Computed values

r2SCAN gives Mn3Ni4Pt (No. 65) a formation energy of -0.27 eV/atom.